Task: estimate the r2SCAN+rVV10 result for CaGa2I6 (space group #148).
Answer: theoretical density 4.30 g cm⁻³, energy above the lowest-energy combination of other phases 27 meV atom⁻¹ and E_coh 2.83 eV atom⁻¹

Task: estimate the r2SCAN result for a (0001) slab of CaN2Zn2 (space group #164).
Answer: surface energy γ 0.93 J/m2

Task: estimate the r2SCAN result for a (103) slab of In4MgNi (space group #140) (no spin).
Answer: surface energy γ 0.64 J/m2

Q: What does RPBE give for a (210) slab of CoB (cobalt monoboride) (space group #62)?
A: The ΔE_O (RPBE) is -0.32 eV, the ΔE_C (RPBE) is 2.76 eV and the RPBE adsorption energy difference E_ads(C) − E_ads(O) is 3.074 eV.

Q: What does r2SCAN give for N16TcTi7Zn8 (space group #1)?
A: The volume is 12.0 Å^3/atom.

Task: estimate the r2SCAN result for Ni8Si2Zn (space group #12).
Answer: total magnetic moment per atom 0.00 μB/atom

Task: estimate the r2SCAN result for Ba2CrN3 (space group #64).
Answer: compression modulus 82 GPa

Task: estimate the r2SCAN result for the (01-12) surface of Sr3(BO3)2 (space group R-3c).
Answer: surface energy γ 0.79 J/m2

Task: estimate the r2SCAN+rVV10 result for CdNaO2Rb (space group #15).
Answer: equilibrium crystal shape (ECS) elongation 1.09, ECS flatness 1.06, dominant facet family's share of the equilibrium crystal shape (ECS) area 33 %, average surface energy of the equilibrium crystal shape 0.61 J/m2, ΔE_f (5 nm particle) -1.261 eV atom⁻¹ and ECS sphericity 0.93

Q: What does LDA give for InN4Zr6 (space group #63)?
A: The theoretical energy gap is 0.00 eV.

Q: What does TASK give for ordered Ga0.75Al0.25N (space group #6)?
A: The theoretical TASK lowest direct band gap minus fundamental band gap is 0.00 eV.

Q: What does r2SCAN give for a neutral missing oxygen atom (v_O) in tetragonal calcium titanate (O-rich)?
A: The defect formation enthalpy ΔH_f is 5.33 eV.

Task: estimate the HSE06 result for BaCa3O12Ti4 (space group #123).
Answer: theoretical energy gap 3.29 eV

Q: What does r2SCAN give for Ca2CoN2Ni (space group #47)?
A: The theoretical density is 4.23 g cm⁻³, the energy above the lowest-energy combination of other phases is -3 meV atom⁻¹ and the E_coh is 4.59 eV atom⁻¹.

Q: What does r2SCAN give for a (100) slab of Au3KMg2 (space group #63)?
A: The surface energy γ is 0.63 J/m2.

Task: estimate the r2SCAN+rVV10 result for BaLaAgTe3 (space group Pnma).
Answer: G 14 GPa and Young's modulus E 38 GPa